* CdBe4Te5 in I-4: HSEsol net moment 0.00 μB per atom